{"compound": "C-type yttrium oxide", "system": "O interstitial next to a Ge atom occupying an Y lattice site, charge +1, C1 symmetry", "method": "r2SCAN", "d(O–O) at the defect [Å]": 1.472, "net spin magnetic moment [μ_B]": 0}